CdZnO2 (space group P-4m2)
functional: DFT (r2SCAN)
calculated max. energy gap near EF: 0.370 eV
calculated energy gap between occupied and unoccupied states: 0.370 eV

sodium zinc arsenide NaZnAs (space group P4/nmm), neutral vacancy on the As sublattice (V_As), supercell of 24 atoms
functional: PBE0
calculated max. energy gap near EF: 0.475 eV
calculated energy gap between occupied and unoccupied states: 0.000 eV